- clean Si(111)-2×2 adatom surface, reaction SnH4(g) → SnH3* + H* (dissociative adsorption; SnH3 goes to the Si adatom and H to the Si rest atom) at an adatom and the nearest rest atom (bare Si and bare Si), surface cell area 1.54 nm²: rev-vdW-DF2//r2SCAN+rVV10 (remark: r2SCAN+rVV10 missed its lab check on barriers; a barrierless path may exist; a lower path may exist) E_a from the adsorbed state 0.13 eV, transition state energy with respect to the isolated reactants -0.15 eV, maximum uphill energy along the reaction pathway, from any state to any later one 0.13 eV
- amorphous SiO2 surface bearing 4.1 OH groups per nm², reaction O-H* + CCTBA → O-Co2(CO)6(C6H10·H)* (CCTBA = dicobalt hexacarbonyl tert-butylacetylene), 1.45 nm² surface unit cell: optB88-vdW//r2SCAN+rVV10 (remark: r2SCAN+rVV10 missed its lab check on barriers; one patch of a glass that a learned potential made; the adsorbed and transition states count from slightly different forms of the surface; the reference surface relaxed to a lower form; the slab has a lower form) activation barrier relative to the adsorbed state 1.40 eV